The Ca 2p3/2 level in NaCaVF₆ in P4₂nm was studied in r²SCAN+U, where its binding energy from the valence band top equals 348.29 eV.
Within DFT-r2SCAN, the P 2p level in ZrP₂S₆ in P4₂/m (reference: CoP, in space group 62) is found to have a binding energy from the valence band top of 130.52 eV, a binding energy shift of 1.02 eV, an initial state part of the shift of 0.01 eV and a screening part of the shift of 1.01 eV.
Within DFT-HSE06, the Mo 3d5/2 level in CaMoO₃ in Pnma is found to have a binding energy from the valence band top of 227.33 eV.
The Se 3d level in indium(III) selenide in P3̄m1 (reference: 2H-NbSe2, in space group 194) was studied in DFT-r2SCAN, where its binding energy from the valence band top equals 52.84 eV, its binding energy shift equals -0.26 eV, its initial state part of the shift equals -0.60 eV and its screening part of the shift equals 0.35 eV.
Within DFT-r2SCAN, the S 2p core level of SiS2 in P21/c (reference: 2H-TaS2, in space group 194) is found to have a binding energy from the valence band top of 161.03 eV, a binding energy shift of 0.22 eV, an initial state part of the shift of -0.92 eV and a screening part of the shift of 1.14 eV.
Within DFT-HSE06, the F 1s level in rhombohedral lanthanum oxyfluoride in R3̄m is found to have a binding energy from the valence band top of 681.31 eV.
Within DFT-r2SCAN, the Ca 2p level in cotunnite-type calcium hydride in Pnma (reference: calcium, in space group 225) is found to have a binding energy from the valence band top of 344.65 eV, a binding energy shift of -1.55 eV, an initial state part of the shift of -3.47 eV and a screening part of the shift of 1.92 eV.
The In 3d level in indium gallium zinc oxide in Cmcm (reference: indium, in space group 139) was studied in DFT-r2SCAN, where its binding energy from the valence band top equals 442.98 eV, its binding energy shift equals -0.92 eV, its initial state part of the shift equals -2.69 eV and its screening part of the shift equals 1.77 eV.
Within DFT-HSE06, the N 1s level in ordered Ga₀.₇₅Al₀.₂₅N in Cm is found to have a binding energy from the valence band top of 394.48 eV.
The O 1s core level of Bi2O3 in P-421c (reference: IrO2, in space group 136) was studied in DFT-r2SCAN, where its binding energy from the valence band top equals 527.88 eV, its binding energy shift equals -2.12 eV, its initial state part of the shift equals -2.93 eV and its screening part of the shift equals 0.81 eV.
The F 1s core level of zavaritskite (BiOF) in P4/nmm was studied in DFT-HSE06, where its binding energy from the valence band top equals 679.66 eV.
The S 2p3/2 core level of VS in Cmcm was studied in DFT-HSE06, where its binding energy from the valence band top equals 161.23 eV.
Within DFT-HSE06, the Zn 2p3/2 level in ordered Cd₀.₇₅Zn₀.₂₅Te in P4̄3m is found to have a binding energy from the valence band top of 1018.63 eV.
The Si 2p3/2 core level of Cu2ZnSiSe4 in Pmn21 was studied in DFT-HSE06, where its binding energy from the valence band top equals 100.78 eV.
Within DFT-r2SCAN, the P 2p level in ordered In₀.₅Al₀.₅P in I4̄2d (reference: CoP, in space group 62) is found to have a binding energy from the valence band top of 127.38 eV, a binding energy shift of -2.12 eV, an initial state part of the shift of -2.67 eV and a screening part of the shift of 0.55 eV.
The O 1s core level of BaSrTi2O6 in I4mm was studied in DFT-HSE06, where its binding energy from the valence band top equals 526.39 eV.
Within DFT-r2SCAN, the Nb 3d level in barium metaniobate in C222₁ (reference: niobium, in space group 229) is found to have a binding energy from the valence band top of 204.49 eV, a binding energy shift of 2.19 eV, an initial state part of the shift of 0.42 eV and a screening part of the shift of 1.77 eV.
The Zn 2p3/2 level in ordered Mg₀.₁₂₅Zn₀.₈₇₅Se in F4̄3m was studied in DFT-HSE06, where its binding energy from the valence band top equals 1018.12 eV.
Within DFT-HSE06, the O 1s core level of AgSbO3 in Fd-3m is found to have a binding energy from the valence band top of 527.32 eV.
Within DFT-HSE06, the Si 2p3/2 level in Sm₂SiO₄Se in Pbcm is found to have a binding energy from the valence band top of 101.04 eV.
Within DFT-HSE06, the Ga 2p3/2 level in wurtzite gallium phosphide is found to have a binding energy from the valence band top of 1113.60 eV.
Within DFT-r2SCAN, the O 1s level in Ge(SeO₃)₂ in P2₁/c (reference: IrO2, in space group 136) is found to have a binding energy from the valence band top of 528.96 eV, a binding energy shift of -1.04 eV, an initial state part of the shift of -2.94 eV and a screening part of the shift of 1.90 eV.
Within DFT-HSE06, the Ca 2p3/2 level in Ca₅Ge₃O₁₁ in P1̄ is found to have a binding energy from the valence band top of 342.87 eV.
Within DFT-HSE06, the Au 4f7/2 core level of AuAsO4 in C2/c is found to have a binding energy from the valence band top of 83.22 eV.